DFT results

Compound & Space group & Theory & Bulk elastic modulus [GPa] \\
\hline
Mo$_{2}$NbN$_{3}$ & No. 182 & PET-MAD-S 1.6 (machine-learned potential) & 282 \\